Calculated properties

Q: What does r²SCAN give for the (110) surface of Ba3SrO4 in Pm-3m?
A: The surface energy is 0.6 J/m².

Task: estimate the r2SCAN+rVV10 result for a (10-1) slab of Cd$_2$PPb$_2$Sb$_3$ in C2, No. 5.
Answer: surface energy 0.5 J/m²

Task: estimate the LDA result for a (211) slab of AlAu$_2$Sc in Fm-3m, No. 225.
Answer: surface energy 1.4 J/m²

Q: What does r²SCAN give for a (101) slab of BaCaSi in Pnma, No. 62?
A: The surface energy is 0.6 J/m².

Q: What does r²SCAN give for the (310) surface of FeCo4Ga in C2/m?
A: The surface energy is 2.1 J/m².

Q: What does r²SCAN give for a (20-1) slab of BaP$_2$Pd$_3$ in C2/m, No. 12?
A: The surface energy is 0.7 J/m².

Q: What does r²SCAN give for a (211) slab of Al$_8$Fe$_4$Tb in I4/mmm, No. 139?
A: The surface energy is 1.9 J/m².

Q: What does r²SCAN give for a (10-11) slab of CGeTiV in P6$_3$mc, No. 186?
A: The surface energy is 2.0 J/m².

Task: estimate the r2SCAN+U result for a (110) slab of Ni$_2$O$_7$P$_2$ in C2/m, No. 12.
Answer: surface energy 0.6 J/m²

Task: estimate the r2SCAN+rVV10 result for a (110) slab of rock-salt CsF.
Answer: surface energy 0.3 J/m²

Q: What does r²SCAN give for the (101) surface of ZrCuSn in Pnma?
A: The surface energy is 1.4 J/m².

Task: estimate the r2SCAN+rVV10 result for the (100) surface of SiAsSe in C2/m.
Answer: surface energy 0.2 J/m²

Task: estimate the r²SCAN result for a (101) slab of Mo$_2$Si$_3$Ti$_3$ in Amm2, No. 38.
Answer: surface energy 2.1 J/m²

Task: estimate the r²SCAN result for a (10-1) slab of Al$_6$B$_4$Cu$_2$O$_{17}$ in Cm, No. 8.
Answer: surface energy 0.9 J/m²

Q: What does r2SCAN+rVV10 give for a (010) slab of Ba$_2$GeS$_4$ in Pnma, No. 62?
A: The surface energy is 0.5 J/m².

Q: What does r²SCAN give for a (310) slab of Mn$_7$O$_{12}$Sm in Im-3, No. 204?
A: The surface energy is 1.4 J/m².

Task: estimate the r²SCAN result for a (0001) slab of AsCV$_2$ MAX phase.
Answer: surface energy 1.5 J/m²

Task: estimate the r²SCAN result for a (10-11) slab of CrN$_2$ in P6$_3$/mmc, No. 194 (without spin polarization) (remark: may be polar).
Answer: surface energy 2.8 J/m²

Q: What does r²SCAN give for a (107) slab of Au$_8$Sr$_3$ in Immm, No. 71 (remark: perhaps lowered by a distortion)?
A: The surface energy is 0.6 J/m².

Task: estimate the r²SCAN result for a (331) slab of half-Heusler CoSbZr (without spin polarization) (remark: may be polar).
Answer: surface energy 2.0 J/m²

Task: estimate the r²SCAN result for the (10-12) surface of NbCu2 in P6/mmm.
Answer: surface energy 2.3 J/m²

Q: What does r²SCAN give for the (110) surface of NbAs in I41md?
A: The surface energy is 2.0 J/m².

Q: What does r²SCAN give for a (110) slab of Al$_4$Li$_3$Rh in Im-3m, No. 229?
A: The surface energy is 0.9 J/m².

Task: estimate the r²SCAN result for a (20-1) slab of GaLaNi in P2$_1$/c, No. 14 (without spin polarization).
Answer: surface energy 1.1 J/m²